With r2SCAN+U, we obtain for Fe$_{3}$CrO$_{6}$ [C2, no. 5] a formation enthalpy of -1.78 eV atom⁻¹. With r2SCAN meta-GGA, we obtain for NaSr$_{2}$ScSe$_{4}$ [Cmmm, no. 65] a formation enthalpy of -2.04 eV atom⁻¹. Calculations on orthorhombic monostrontium ruthenate with GGA-PBE yield a formation enthalpy of -1.78 eV atom⁻¹. Calculations on half-Heusler LiGaSn with r2SCAN meta-GGA yield a formation enthalpy of -0.31 eV atom⁻¹. With r2SCAN+rVV10, we obtain for NaCuMn$_{2}$O$_{6}$ [Cm, no. 8] a formation enthalpy of -1.73 eV atom⁻¹. Calculations on Rh$_{6}$Al$_{7}$ [R-3m, no. 166] with GGA-PBE yield a formation enthalpy of -0.99 eV atom⁻¹. Calculations on PoSeS [R3m, no. 160] with r2SCAN+rVV10 yield a formation enthalpy of -0.10 eV atom⁻¹. Calculations on Li2RaZn2O4 [C2/m] with GGA-PBEsol yield a formation enthalpy of -1.83 eV atom⁻¹. Calculations on aluminium monoselenide [P6$_{3}$/mmc, no. 194] (spin-paired calculation) with r2SCAN+rVV10 yield a formation enthalpy of -0.82 eV atom⁻¹. Calculations on ordered Zr$_{0.75}$Ti$_{0.25}$Ni$_{3}$ [P-6m2, no. 187] with r2SCAN meta-GGA yield a formation enthalpy of -0.44 eV atom⁻¹. Calculations on Ca$_{4}$MnO$_{5}$ [Immm, no. 71] with r2SCAN+U yield a formation enthalpy of -3.01 eV atom⁻¹. Calculations on RbScF$_{4}$ [Pmmn, no. 59] with r2SCAN+rVV10 yield a formation enthalpy of -3.91 eV atom⁻¹. Calculations on Li4SmHgTl4 [P4/m] with r2SCAN meta-GGA yield a formation enthalpy of -0.31 eV atom⁻¹. Calculations on potassium trifluoroberyllate [P2$_{1}$, no. 4] with r2SCAN+rVV10 yield a formation enthalpy of -3.40 eV atom⁻¹. With r2SCAN+rVV10, we obtain for Lu2OSe2 [Pnma] a formation enthalpy of -2.73 eV atom⁻¹. With r2SCAN+U+rVV10, we obtain for LiMnTiI$_{6}$ [P312, no. 149] a formation enthalpy of -0.97 eV atom⁻¹. Calculations on PbFCl-type NdSF with r2SCAN meta-GGA yield a formation enthalpy of -3.38 eV atom⁻¹. With vdW-DF3-opt2, we obtain for strontium gallium sulfide [I-4, no. 82] a formation enthalpy of -1.18 eV atom⁻¹. With r2SCAN meta-GGA, we obtain for Zn$_{3}$H$_{2}$Cl$_{4}$ [Fdd2, no. 43] a formation enthalpy of -0.90 eV atom⁻¹. With r2SCAN meta-GGA, we obtain for Ca$_{6}$CoP$_{4}$ [P6$_{3}$mc, no. 186] a formation enthalpy of -1.09 eV atom⁻¹. Calculations on CsPb2 [P63/mmc] with r2SCAN meta-GGA yield a formation enthalpy of -0.23 eV atom⁻¹. Calculations on Fe(HF2)F2 [Cc] with r2SCAN+U yield a formation enthalpy of -2.26 eV atom⁻¹. With r2SCAN meta-GGA, we obtain for LiScTiO$_{4}$ [P2/c, no. 13] a formation enthalpy of -3.29 eV atom⁻¹. With GGA-PBE, we obtain for GaCrSe3 [Pnma] a formation enthalpy of -0.58 eV atom⁻¹. With r2SCAN+rVV10, we obtain for ThOBr [R-3m, no. 166] a formation enthalpy of -2.96 eV atom⁻¹. Calculations on kononovite (NaMg(SO$_{4}$)F) with r2SCAN meta-GGA yield a formation enthalpy of -2.40 eV atom⁻¹. With r2SCAN+U, we obtain for Li2V2O5(SO4) [Cm] (no spin) a formation enthalpy of -2.14 eV atom⁻¹. Calculations on Ca$_{3}$Cd$_{4}$Si$_{2}$ [Cm, no. 8] with r2SCAN meta-GGA yield a formation enthalpy of -0.36 eV atom⁻¹. Calculations on LaCo$_{5}$As$_{3}$ [Cmcm, no. 63] with r2SCAN meta-GGA yield a formation enthalpy of -0.42 eV atom⁻¹. Calculations on Co$_{2}$CuBe$_{3}$ [P-3m1, no. 164] with r2SCAN meta-GGA yield a formation enthalpy of -0.19 eV atom⁻¹. Calculations on Ca$_{3}$Y$_{2}$Th$_{2}$Te$_{10}$ [P-3m1, no. 164] (spin-paired calculation) with r2SCAN+rVV10 yield a formation enthalpy of -1.63 eV atom⁻¹. Calculations on Cs3SbS4 [Cmc21] with r2SCAN+rVV10 yield a formation enthalpy of -1.10 eV atom⁻¹.